DFT results

Crystal  Symmetry  Functional  Result
YNi4Sb2  P4_2/mnm, No. 136  r²SCAN  nearest neighbours (Ni–Ni) 2.48 Å; nearest neighbours (Ni–Sb) 2.53 Å; nearest neighbours (Y–Sb) 2.99 Å
Eu2RhIr3  R-3m, No. 166  r²SCAN  site moments (Eu) 6.69 μB; site moments (Rh) -0.26 μB; site moments (Ir) -0.41 μB